formula	case	method	remark	result
otherwise clean Si(001)-2×1 with one C atom substituted at the nearest equivalent top-layer site that is not bonded to the site	reaction PH2* → PH* + H* (decomposition of an adsorbed fragment; the group's H moves to a surface Si atom that is two bonds from its site) at the two atoms of one dimer (Si-PH2 and Si-H), A = 2.36 nm² per surface cell	r2SCAN+rVV10	a bare dimer is flat rather than buckled in some state	transition-state interatomic distance of the H–Si bond made in the reaction 1.70 Å; TS bond length of the P–H bond that is cleaved 1.87 Å; minimum possible magnitude of the imaginary frequency at the saddle point 1119 cm-1
the aqueous oxidation of the Ge-H bond of GeH3-H by H2O2 with HF	3 further explicit waters, etchant at 1 mol/L, its parts already together, one-step oxidation	PBE0-D3(BJ)/SMD//B3LYP-D4	this method missed its lab check; the change with temperature is unreliable; B3LYP-D4 and ωB97M-V disagree, so the saddle may be misplaced; ωB97M-V's barriers for Ge and SiGe are far above those from measured etch rates	log10 of the pseudo-first-order Eyring rate constant per bond in s⁻¹ at 80 °C and 1 mol/L preassociated etchant -6.3
amorphous In-Ga-Zn oxide (In:Ga:Zn = 1:3:2)	O atom (bonded to 1 In, 1 Ga and 2 Zn at 1.86 to 2.20 Å), defect-free, quenched sample 6	r2SCAN meta-GGA	such values missed their lab check; a learned potential made the glass	NQCC C_Q for ¹⁷O 4.34 MHz; quadrupole asymmetry parameter η 0.43
a Si dangling bond (backed by three O) near the interface of SiO2 on Si0.5Ge0.5(001) strained to Si	3.6 Å into the amorphous SiO2 from interface 2, total charge 0, reaction: Si-H → bare Si + H on a nearby anion	HSE06 hybrid DFT	one path at one site in one model; this method missed its lab check	ΔE‡ (forward) 3.75 eV; activation energy of the reverse reaction 1.29 eV; energy of the final state relative to the initial state 2.46 eV
a single Ru adatom on Si(100)-(2×1), with one Cl on each dimer atom	including any reaction with the surface	DFT (PBEsol)	the same calculation in r2SCAN+rVV10 missed its lab check; an atom lies within the surface; it reacts with the surface, and a lower structure may well be missing	binding energy relative to the free atom (positive = bound) 6.36 eV
aqueous reaction H2O2 + Si(OH)3(Si(OH)3) → H2O + Si(OH)3(OSi(OH)3)	solutes in molecular (undissociated) form, 1 M in pure water, implicit solvation only	r2SCAN-D4/SMD//B3LYP-D4	checked against only a few measurements	Gibbs free energy of reaction at 25 °C -581.9 kJ mol⁻¹
bare Rh(111)	ordered monolayer of the thiol C11H24OS (R-SH → RS* + ½ H2, R = 11-hydroxyundecyl), 4.02 molecules per nm², 1 per cell	BEEF-vdW on rev-vdW-DF2 geometries	this kind of calculation missed its lab check; such changes were mostly too negative	ΔΦ -1.95 eV
CH₂CH(ads) → CH₂(ads) + CH(ads) on Al/Cu-terminated θ CuAl₂(101)	-	r2SCAN+rVV10//rev-vdW-DF2	not checked against measurements	ΔE of reaction with adsorbates at infinite separation 0.68 eV
adsorbate-free Ru(0001)	band of the symmetric C-H stretch of CH3 bonded to C (2 modes per cell) at the reacting site after the step ZnEt* → Zn* + Et* (earlier: ZnEt2 dissociates at its bond to Et), in-plane cell area of 1.0 nm²	rev-vdW-DF2	not checked against measurements; the product may have lower forms	out-of-plane IR intensity per cell 40 km/mol
inward migration of atomic oxygen at the (110) surface of tungsten	5.3 O/nm² (3/cell), weakest-bound adatom, surface → subsurface (≤ 2.15 Å deep), most stable site of each, rest on the surface	RPBE + harmonic transition-state theory on rescaled rev-vdW-DF2 geometries and vibrations	not checked against measurements; the saddle leads to a state with another adatom moved	log₁₀(k/s⁻¹) at 200 °C -32.7; log₁₀(k/s⁻¹) at 300 °C -24.8; log₁₀(k/s⁻¹) at 400 °C -19.2
Re interstitial in a-MoN	initially placed in the largest voids and relaxed, averaged over sites	r2SCAN meta-GGA	not checked against measurements; a learned potential made the glass; the glass settled further at some sites	insertion energy relative to bulk Re 1.10 eV
free-standing (100) slab of polar orthorhombic (Pca21) Hf₀.₅Zr₀.₅O₂ with 6 cation layers	polarization along c, layer-ordered Hf/Zr, 1×2 surface cell, clean faces, 2 Nd on Hf sites and 1 O vacancy per 51 Å², dopants in the second cation layer on the side whose vacuum level was lower in the undoped film	r2SCAN+rVV10	not checked against measurements; the doped film is only metastable	average ECN of Nd 6.05; mean distance from Nd to its bonded neighbours 2.363 Å; mean Nd Bader charge 2.13 e; shortest Nd–Nd distance 3.53 Å; separation of the closest Nd–V_O pair 2.01 Å; average change in bond vectors far from the dopants 0.02 Å